Computed values

Li2ZnSnS2Se2 (C2)
functional: r2SCAN
average distance from Li to its 4 nearest neighbors: 2.468 Å

NaLiSrBr4 (Cm)
functional: r2SCAN
average distance from Li to its 4 nearest neighbors: 2.617 Å
average distance from Na to its 4 nearest neighbors: 2.848 Å